First-principles data

When Nb3AgO8 in #8 is calculated with r2SCAN with spin–orbit coupling, the spin-orbit-induced spin splitting in the valence band is 36 meV, the spin-splitting energy ΔE (CB) is 0.00 meV and the coefficient α of the linear-in-k spin splitting in the conduction band is 0.05 eV Å.
We ran r2SCAN+rVV10 on BaCaAuSb in F-43m and found that its barium 5p occupation number per atom is 6.0, its normalized first moment of the occupied Ba 5p projected density of states about the VBM is -13.45 eV, its gold 5d occupation number per atom is 9.9, its normalized first moment of the occupied Au 5d projected density of states about the VBM is -3.81 eV, its antimony 5s occupation number per atom is 1.8 and its normalized first moment of the occupied Sb 5s projected density of states about the VBM is -8.48 eV.
When AlZnTi3 in #63 is calculated with DFT (r2SCAN), the C44 is 98.4 GPa, the C55 is 92.6 GPa and the C66 is 98.1 GPa.
When CaNi2In2 in C2/m is calculated with DFT (r2SCAN), the real part of the dielectric function at 633 nm is -8.8 and the imaginary permittivity ε″ at 633 nm is 13.
When palladium sesquioxide in #65 is calculated with DFT (r2SCAN), the real part of the dielectric function at 633 nm is 1.7 and the imaginary permittivity ε″ at 633 nm is 17.
When CuLuSrSe3 in #63 is calculated with DFT (r2SCAN), the B/G is 2.65, the longitudinal sound velocity is 3.52 km s⁻¹, the transverse acoustic velocity is 1.76 km s⁻¹, the v_m is 1.98 km s⁻¹, the Debye characteristic temperature is 205 K and the minimum lattice thermal conductivity is 0.47 W m⁻¹ K⁻¹.
We ran r2SCAN+rVV10 on SrLaY2Se4 in P2/m and found that its ρλ figure of merit along the worst transport axis is 19.3 ×10⁻¹⁶ Ω m².
When CdK2GeTe4 in #121 is calculated with r2SCAN+rVV10, the potassium 3p occupation number per atom is 6.0, the normalized first moment of the occupied K 3p projected density of states about the VBM is -13.75 eV, the cadmium 4d occupation number per atom is 10, the normalized first moment of the occupied Cd 4d projected density of states about the VBM is -8.10 eV, the germanium 4s occupation number per atom is 1.4 and the normalized first moment of the occupied Ge 4s projected density of states about the VBM is -8.79 eV.
When Y6SbP4 in #63 is calculated with DFT (r2SCAN), the bulk modulus K is 78 GPa.
We ran DFT (r2SCAN) on AlAuCa in #129 and found that its L* (CIELAB colour) is 81, its a* is -1, its color parameter b* is -5 and its chroma (C*_ab) is 5.
When NaAg2AsO4 in I-42m is calculated with DFT (r2SCAN), the electric field gradient V_zz at Na is 1.89 ×10²¹ V/m², the sodium electric field gradient (EFG) asymmetry parameter is 0.00, the magnitude of C_Q(Na) is 4.75 MHz, the max. NQR freq. (Na) is 2.37 MHz, the electric field gradient V_zz at Ag is -5.89 ×10²¹ V/m² and the silver electric field gradient (EFG) asymmetry parameter is 0.00.
We ran r2SCAN+rVV10 on ordered PtBr0.5Cl0.5 in #160 and found that its electron effective mass m* is 0.81 m0.